WCu2 (P6/mmm); HSE06; density of states within about 0.2 eV of the Fermi level 0.545 states/eV per atom; mean Fermi velocity 3.910 10⁵ m/s
orthorhombic CsAuMgTe2 (Cmme, No. 67); GGA-PBEsol (remark: without LO-TO splitting); top optical phonon 282 cm⁻¹